Calculated properties

## e + GeH(OH)₂ → OH + GeH(OH)+ + 2e (dissociative ionization, gas phase)
r2SCAN-D4//ωB97X-D3(BJ) results
remark: not checked against measurements
thermodynamic energy threshold E_thr at 0 K: 11.76 eV

## the aqueous conversion of [VO2(C2H4O2)(H2O)3]⁺ (distorted octahedral, singlet, ligand bound by 1 carboxyl O, protonated at carboxyl O) to [VO2(C2H4O2)(H2O)2]⁺ (trigonal bipyramidal, singlet, ligand bound by 1 carboxyl O, protonated at carboxyl O), balanced by liquid water; ligand, in any protonation state: acetate
r2SCAN-D4/SMD//B3LYP-D4 with no outer waters results
remark: not checked against measurements
standard Gibbs energy change (ΔG°, 25 °C): 7.7 kJ/mol

## the reaction dmbd* + O* → CH3C(CH)C(CH2)CH3* + OH* on Ru(0001), dmbd: 2,3-dimethylbutadiene
rev-vdW-DF2 results
remark: this method missed its lab check
E_act vs. separately adsorbed reactants: 1.32 eV

## metal/barrier/metal stack of fcc Cu(111), 4 atomic planes of NaCl-structure HfN(001), and fcc Cu(111), listed from the bottom up, matched at 15:8:15 surface cells, strained by up to 1.8%, close-packed rows parallel, the two leads aligned
LAK + Landauer transport results
remark: the same calculation in r2SCAN missed its lab check on sharp joins of pure metals; an idealized interface
specific resistance: 3.44 fΩ m²
average reflection probability R: 79.4 %
Landauer conductance per unit cross-sectional area: 0.2310 ×10¹⁵ S/m²

## dissociative attachment of a free electron to an isolated PdI molecule to form Pd⁻ and I
PBE0-D3(BJ)//ωB97X-D3(BJ) results
remark: not checked against measurements; includes a large, rough spin-orbit shift
thermodynamic energy threshold E_thr at 0 K: 1.62 eV

## diamond cubic Si, complex formed by Al at a substitutional site and Ga at a substitutional site (Al_Si–Ga_Si), charge -1, spin 1/2, about C3v symmetry, nucleus: Si with 4 Si at 2.35 to 2.36 Å, 7.85 Å from the atom with the most spin, mean of 3 alike
PBEsol on HSE06 geometries results
remark: the isotropic part lacks core polarization
isotropic part of the ²⁹Si hyperfine tensor: -4.79 MHz
anisotropic ²⁹Si hyperfine constant b (A∥ = a + 2b): -1.38 MHz

## CHCHCCH adsorbed on Mo/Si-terminated tetragonal MoSi2(110)
rev-vdW-DF2 results
Bader net charge Q_ads: -2.57 e
Δφ on adsorption at 1.25 nm² per adsorbate: -0.18 eV
wavenumber of the stiffest harmonic adsorbate mode: 3032 cm^-1

## substitutional Al on the Pd site in amorphous Pd₈₀Si₂₀, mean over sites
r²SCAN results
remark: this method missed its lab check; a learned potential made the glass; some hops end in hardly any well; some hops differ from the host atom's; sites were chosen for an easy hop of the host's atom
relative activation energy for vacancy hopping vs Pd (barrier difference less binding): -0.07 eV

## the gas-phase reaction Zr(OMe)4 + HF → ZrF(OMe)3 + MeOH
CCSD(T)//PBE0-D3(BJ) results
remark: not checked against measurements
enthalpy of reaction at 298 K: -42.1 kJ/mol

## encounter complex of TiI₄ and (CH₃)₂NNH₂ in the gas-phase protolysis yielding Ti(CH₃N(CH₃)NH)I3 and HI, singlet
ωB97X-D3(BJ) results
entropy change from the isolated reactants at 298 K and 1 bar: -177.8 J/(mol K)
Hirshfeld group charge Q of the atoms originating from the first reactant: -0.41 e

## second transition state in the aqueous cleavage of the Zn-O bond of Zn(OH)(H2O)2-OZn(OH)(H2O)2 (a cluster model of an oxide of In, Ga, Zn or Sn, such as IGZO or ITO) by NH3, 3 further explicit waters, etchant at 1 mol/L, a path on which the metal first binds the new group; at this point: Zn-O breaks
ωB97M-V/SMD//B3LYP-D4 results
WBI of the Zn–O bond to the leaving group: 0.05
intrinsic atomic orbital partial charge on the central zinc atom: 1.53 e
partial charge on the leaving oxygen from intrinsic atomic orbital analysis: -1.07 e

## YAG (Al₅O₁₂Y₃) in Ia3̄d, Si substituting for Y (Si_Y)
HSE06 results
remark: the host's gap may be too narrow; this method missed its lab check
(1−/1+) CTL above the VBM: 4.65 eV
(1−/1+) CTL below the CBM: 1.65 eV

## hydroxylated anatase TiO₂(001) surface bearing 4.7 terminal OH/nm², after 3.1 OH/nm² were substituted by Br, reaction OH(surface) + HBr(g) → Br(surface) + H2O(g), 1.28 nm² cell
RPBE//r2SCAN+rVV10 results
remark: not checked against measurements
integral reaction energy at this coverage, averaged from zero coverage: 0.04 eV
coverage-averaged reaction energy, 1.6 nm⁻² → this coverage: 0.10 eV

## gas-phase dissociation MeCN → CH2CN + H, parent molecule: acetonitrile
ωB97M-V//ωB97X-D3(BJ) results
remark: not checked against measurements
bond dissociation energy (BDE) at 0 K: 4.07 eV

## CH₂C(O)CHC(CH₂)O on a NiSi(010) surface terminated by both Ni and Si atoms (indexed with b < a < c)
rev-vdW-DF2 results
shortest adsorbate-to-substrate C–Ni bond distance: 2.16 angstrom
shortest adsorbate-to-substrate O–Si bond distance: 1.70 angstrom
shortest adsorbate-to-substrate C–Si bond distance: 1.96 angstrom
length of the longest C-C bond within the adsorbed species: 1.48 angstrom
length of the longest C-O bond within the adsorbed species: 1.38 angstrom

## scission of surface-bound CCCHCC into surface-bound CHCC and C2 on the Al/Ni termination of NiAl(110)
harmonic transition-state theory on r2SCAN+rVV10//rev-vdW-DF2 results
remark: the same calculation in rev-vdW-DF2 missed its lab check on barriers
log10 k_fwd (s⁻¹) at 200 °C: -4.6
log10 k_fwd (s⁻¹) at 300 °C: -1.5
log10 k_fwd (s⁻¹) at 400 °C: 0.7
log10 of the reverse rate constant in s⁻¹ at 300 °C, per site at unit coverages: 1.2